Simulation summary

rhombohedral ZnPtF₆ (No. 148) by DFT (r2SCAN) → mean Bader charge (Zn) 1.58 e, mean Bader charge (Pt) 2.07 e, mean Bader charge (F) -0.61 e
trigonal Cs₂NiIrO₆ (No. 164) by r²SCAN+U → mean Bader charge (Cs) 0.91 e, mean Bader charge (Ni) 1.46 e, mean Bader charge (Ir) 2.17 e, mean Bader charge (O) -0.91 e
tetragonal AgTeSe₂ (No. 123) by r²SCAN+rVV10 → mean Bader charge (Ag) 0.40 e, mean Bader charge (Te) 0.47 e, mean Bader charge (Se) -0.44 e
monoclinic K₂Br₃F₆ (No. 15) by DFT (r2SCAN) → mean Bader charge (K) 0.92 e, mean Bader charge (Br) 0.65 e, mean Bader charge (F) -0.63 e
tetragonal PrNi₂Sn₂ (No. 139) by DFT (r2SCAN) → mean Bader charge (Pr) 1.56 e, mean Bader charge (Ni) -0.49 e, mean Bader charge (Sn) -0.29 e
monoclinic ordered CoGe₀.₅Si₀.₅ (No. 4) by DFT (r2SCAN) → mean Bader charge (Co) -0.28 e, mean Bader charge (Ge) 0.15 e, mean Bader charge (Si) 0.41 e
AgAu5 (P-62m) by DFT (r2SCAN) → mean Bader charge (Ag) 0.30 e, mean Bader charge (Au) -0.06 e
Sc2PtGa (P21/m) by DFT (r2SCAN) → mean Bader charge (Sc) 1.57 e, mean Bader charge (Pt) -2.22 e, mean Bader charge (Ga) -0.91 e